non-crystalline InGaZnO$_4$ carrying 6.9 OH per nm² of surface, surface In atom (bonded to 5 O, and to O of the adsorbate; 1.2 Å below the adsorbate-free surface's top heavy atom) beside the adsorbed product of the step O-ZrCl3* + H2O → O-ZrCl2(OH)* + HCl (earlier: ZrCl4 binds at O-H and loses Cl as HCl), coverage 0.86 × 10¹⁴ cm⁻² by HSE06 ΔSCF on r2SCAN+rVV10 geometries (remark: its lab check passed, but had no case like this; one small patch, and a learned potential made the glass; the surface is metastable, as it has a lower form; the product may have lower forms) -> In 3d5/2 CLS relative to the substrate component 0.21 eV